First-principles data

formula, symmetry, theory, width of the electrochemical stability window vs. Na [V]
HfNa₂S₃, C2/m, hybrid DFT (HSE06), 1.92